Formula & Space group & Case & Method & Remark & A$_{iso}$(¹³⁹La) [MHz] & Lanthanum-139 axial hyperfine parameter b (with A∥ = a + 2b) [MHz] \\
\hline
hexagonal La2O3 & P-3m1 & Hf on La's site next to a vacancy of O, charge 0, spin 1/2, on the O site with 4 La at a mean 2.39 Å, about Cs symmetry, nucleus: La with 6 O at 2.34 to 2.76 Å, 3.86 Å from the atom with the most spin & DD-PBE0 on HSE06 geometries & hardly checked against measurements for such a metal; this charge is never the stable one; the orbital term is left out, and may be large; the isotropic part lacks core polarization & 96.9 & 13.7 \\